Calculated properties

DFT-PBEsol run on LiCd2GaTe4 (I-42m) finished: volume = 31.7 Å³ per atom
DFT-PBEsol run on Sc3In2Te6 (C2/m) finished: volume = 30.1 Å³ per atom
SCAN+rVV10 run on CuBC4N4 (P-43m) finished: volume = 15.4 Å³ per atom
DFT-PBEsol run on Sc₂Zr₂Ag (No. 139) finished: volume = 21.2 Å³ per atom